r²SCAN gives FrLi3S2 in C2/m an electron density of states mass of 0.34 m_e, an effective density of conduction states at 300 K of 5.1e+18 per cm³, a distance to the next conduction band of 0.74 eV, a hole mass of 1.5 m_e, a hole density of states mass of 2.2 m_e and an effective density of valence states at 300 K of 7.9e+19 per cm³.
r²SCAN predicts that Rb3WH7 in Fmm2 has a hole mass (along b) of 11 m_e and a hole mass (along a) of 11 m_e.